Sc6Co5 (space group Immm) | r2SCAN, with the LDA for the positron | positron lifetime in the defect-free lattice: 172 ps
ErPt2Si2 (space group I4/mmm), vacancy: Pt | r2SCAN, with the LDA for the positron | positron lifetime in the defect-free lattice: 155 ps
BeTi₄N₂ (space group No. 63), vacancy: N | r2SCAN, with the LDA for the positron | positron lifetime in the defect-free lattice: 131 ps | normalized positron density integrated over a sphere of radius 2 Å centered on the N vacancy: 10 %
Ti₄GeN₃ (space group No. 194) | r2SCAN, with the LDA for the positron | positron lifetime in the defect-free lattice: 129 ps